First-principles data

Task: estimate the DFT-PBEsol result for CeFeCoP2 (#119) (remark: doubtful: the cell and its end members may not have kept one structure).
Answer: energy of mixing from CeFe2P2 and CeCo2P2 in the I4/mmm structure 13.36 meV/atom